1. ScP (P6$_3$/mmc), (11-20) facet, film thickness 5.5 Å: DFT-PBE near-Fermi-level density of states (DOS, window half-width ≈ 0.2 eV) 0.362 states/eV per atom
2. Cs4NaLiCo2F12 (R3m): PBE+U (remark: doubtful: it includes the strain energy of another functional's geometry) mixing energy relative to Cs$_2$NaCoF$_6$ and Cs$_2$LiCoF$_6$ in the R-3m structure 0.320 meV per atom
3. In3Al2PAs4 (Cm): HSE03 calculated bandgap 1.08 eV
4. PbBi$_2$Te$_4$ (R3m), 2D sheet, 1L: rev-vdW-DF2 average nearest-neighbor distance ⟨d$_{NN}$⟩ 3.093 Å, thickness t measured between outermost atomic centres 11.71 Å, unit-cell edge length a 4.420 Å